{"compound": "(100) Hf2MoSi2 surface", "space_group": "P4/mbm", "system": "t_film = 9.9 Å", "method": "PBEsol", "surface energy [J/m2]": 2.76}